DFT results

platinum(II) sulfide (PtS) (space group P42/mmc, #131) was studied in r2SCAN+rVV10, where its magnetization M equals 0.00 μ_B/atom.
Nb3ScO6 (space group P6322, #182) (gap: HSE06, wavelength: 1550, thickness: 500) was studied in an independent-particle absorption spectrum (r2SCAN, shifted to HSE06's gap), where its theoretical absorption onset relative to the band gap equals 0.01 eV, its index of refraction at 1550 nm equals 2.96 and its Δn(1550 nm) equals 0.884.
Within r²SCAN, tantalum borate (TaBO4) (space group I41/amd, #141) (temperature: 300) is found to have a lattice thermal conductivity along the c axis at 300 K (BTE, r2SCAN) of 52.04 W/(m·K).
Within r2SCAN+U, Cr4CoZnO8 (space group F-43m, #216) (temperature: 300) (remark: without scattering by spins) is found to have a lattice thermal conductivity along the most conductive direction at 300 K (BTE, r2SCAN+U) of 46.88 W/(m·K), an average lattice thermal conductivity of the isotopically pure crystal at 300 K (BTE, r2SCAN+U) of 48.19 W/(m·K), a lattice thermal conductivity along the a axis at 300 K from the Boltzmann transport equation with r2SCAN+U of 46.88 W/(m·K), a lattice thermal conductivity along the b axis at 300 K (BTE, r2SCAN+U) of 46.88 W/(m·K) and a phonon thermal conductivity in the c direction at 300 K from the BTE with r2SCAN+U force constants of 46.88 W/(m·K).